Simulation summary

compound; space group; system; functional; remark; result
rhodium aluminide (RhAl); No. 221; Cd(Rh) center; RPBE on r2SCAN geometries; "not checked against measurements; may not be converged with the cell's size"; dissolution energy of Cd with elemental bulk Cd and Rh as reference states 3.74 eV
niobium(IV) carbide (NbC); No. 225; Hf(Nb) center, chemical potentials bounded by the elemental phases or spontaneous vacancy formation, competing compounds not considered; optB86b-vdW on r2SCAN geometries; not checked against measurements; "solution energy of Hf under Nb-rich conditions, relative to bulk Hf -2.04 eV; solution energy of Hf under C-rich conditions, relative to bulk Hf -2.17 eV"
NbSi2; P6222; La on Si's site; RPBE on r2SCAN geometries; not checked against measurements; dissolution energy of La with elemental bulk La and Si as reference states 4.29 eV
niobium mononitride (NbN); No. 187; Pt(N) center, chemical potentials bounded by the elemental phases or spontaneous vacancy formation, competing compounds not considered; optB86b-vdW on r2SCAN geometries; not checked against measurements; "solution energy of Pt under Nb-rich conditions, relative to bulk Pt 6.50 eV; solution energy of Pt under N-rich conditions, relative to bulk Pt 9.17 eV"
Ta5N6; P63/mcm; C trapped at a vacancy of Ta, the lowest of the inequivalent Ta sites, C next to 1 N, host N/Ta displaced off the lattice sites, including the vacancy's formation, C taken from diamond, removed Ta referred to the pure element; r²SCAN; "not checked against measurements; the real crystal is probably full of vacancies, unlike this ideal one; a site further from the vacancy may bind it more"; solution energy E_sol excluding zero-point energy 3.80 eV
an extra Rh atom in amorphous SiOₓ with x = 1.75; -; charge -1, Fermi level at mid-gap, mean over cells' lowest sites; PBEsol on r2SCAN geometries; "not checked against measurements; the glass is a bond-switching model"; "insertion energy relative to bulk Rh 2.64 eV; incorporation energy relative to an isolated Rh atom -4.04 eV"
Ni2Al3; P-3m1; Pd on Al's site, the lowest of the inequivalent sites, rich limits set by the pure elements or spontaneous vacancies, ignoring other compounds; RPBE on r2SCAN geometries; not checked against measurements; "solution energy of Pd under Ni-rich conditions, relative to bulk Pd -0.22 eV; solution energy of Pd under Al-rich conditions, relative to bulk Pd 0.78 eV"
a-La2O3; -; one He atom, most favorable site in one cell, center to nearest glass atom 2.62 Å before insertion, shortest contact after insertion 2.68 Å for He–O; r2SCAN on r2SCAN+rVV10 geometries; "not checked against measurements; a learned potential made the glass"; dissolution energy (referenced to the free gas, negative if favorable) 0.22 eV
a-Hf2Si2O5N2; -; one N2 molecule, most favorable site in one cell, center to nearest glass atom 2.42 Å before insertion, shortest contact after insertion 2.57 Å for N–O; r2SCAN on r2SCAN+rVV10 geometries; "not checked against measurements; a learned potential made the glass"; dissolution energy (referenced to the free gas, negative if favorable) 0.60 eV
single interstitial Ru atom in a-Ta50N32O18; -; optimized from starting points in the largest free-volume pockets, avg. over sites; PBEsol on r2SCAN geometries; "not checked against measurements; a learned potential made the glass; an estimate, as the glass settled further at some sites; the glass settled further at some sites"; insertion energy relative to bulk Ru 0.72 eV
a-MgAl2O4; -; one N2 molecule, most favorable site in one cell, center to nearest glass atom 2.23 Å before insertion, shortest contact after insertion 2.39 Å for N–O; PBE0-D3(BJ) on r2SCAN+rVV10 geometries; "not checked against measurements; a learned potential made the glass; bonds of the glass change"; dissolution energy (referenced to the free gas, negative if favorable) 1.90 eV
TiTaN2; I41/amd; Ag on N's site, an ordered alloy; PBEsol on r2SCAN geometries; not checked against measurements; heat of solution of silver (references: bulk Ag, N2) 8.28 eV
single interstitial Ir atom in a-Zn2SiO4; -; total charge -1, EF halfway between the band edges, sample mean over cells with the metal at each cell's lowest-energy site; r²SCAN; "not checked against measurements; a learned potential made the glass"; "insertion energy relative to bulk Ir 4.10 eV; incorporation energy relative to an isolated Ir atom -3.01 eV"
titanium disilicide (TiSi2); No. 63; Ga(Si) center, most favorable crystallographically distinct site, rich conditions limited only by the pure elements or spontaneous vacancies, no other intermetallics or compounds included; RPBE on r2SCAN geometries; not checked against measurements; "solution energy of Ga under Ti-rich conditions, relative to bulk Ga -0.62 eV; solution energy of Ga under Si-rich conditions, relative to bulk Ga 0.07 eV"
titanium diboride (TiB2); No. 191; Os(Ti) center, chemical potentials bounded by the elemental phases or spontaneous vacancy formation, competing compounds not considered; RPBE on r2SCAN geometries; "not checked against measurements; may not be converged with the cell's size"; "solution energy of Os under Ti-rich conditions, relative to bulk Os 4.30 eV; solution energy of Os under B-rich conditions, relative to bulk Os 1.19 eV"
Ti2CN; I41/amd; Sn on Ti's site, an ordered alloy; r²SCAN; not checked against measurements; dissolution energy of Sn with elemental bulk Sn and Ti as reference states 6.46 eV
Ta4N5; I4/m; Mn on Ta's site, rich limits set by the pure elements or spontaneous vacancies, ignoring other compounds; r²SCAN; not checked against measurements; "solution energy of Mn under Ta-rich conditions, relative to bulk Mn 1.51 eV; solution energy of Mn under N-rich conditions, relative to bulk Mn -0.45 eV"
ditantalum carbide (Ta2C); No. 164; N(i) center, most stable position, N coordination: 6 Ta + 2 C, N source: N2(g); r2SCAN+rVV10 on rescaled r2SCAN geometries; not checked against measurements; "solution energy E_sol excluding zero-point energy -1.33 eV; dissolution energy with r2SCAN zero-point correction -1.30 eV"
moly disilicide (MoSi2); No. 139; Re(Si) center; PBEsol on r2SCAN geometries; "not checked against measurements; may not be converged with the cell's size"; dissolution energy of Re with elemental bulk Re and Si as reference states 4.28 eV
single interstitial Ta atom in a-SiO2; -; total charge +1, EF halfway between the band edges, sample mean over cells with the metal at each cell's lowest-energy site; DD-PBE0 on r2SCAN geometries; "not checked against measurements; a learned potential made the glass"; incorporation energy relative to an isolated Ta atom -4.23 eV
an extra Co atom in amorphous Nb2O5; -; charge 0, mean over cells' lowest sites; r2SCAN+rVV10 on r2SCAN geometries; "not checked against measurements; a learned potential made the glass; charge or spin leaves the guest in some cells"; "insertion energy relative to bulk Co 0.70 eV; incorporation energy relative to an isolated Co atom -4.20 eV"
a-Nb2O5; -; one N2 molecule, most favorable site in one cell, center to nearest glass atom 2.77 Å before insertion, shortest contact after insertion 2.60 Å for N–Nb; r2SCAN on r2SCAN+rVV10 geometries; "not checked against measurements; a learned potential made the glass"; dissolution energy (referenced to the free gas, negative if favorable) -0.15 eV
Ti2AlC; P63/mmc; Na on Al's site; PBEsol on r2SCAN geometries; "not checked against measurements; a structure wasn't relaxed in its final electronic state"; dissolution energy of Na with elemental bulk Na and Al as reference states 2.85 eV
WN; Pm-3m; O trapped at a vacancy of N, O next to 4 W, including the vacancy's formation, O taken from H2O with release of H2, removed N referred to the pure element; RPBE on rescaled r2SCAN geometries; not checked against measurements; "solution energy E_sol excluding zero-point energy 0.32 eV; dissolution energy with r2SCAN zero-point correction 0.11 eV"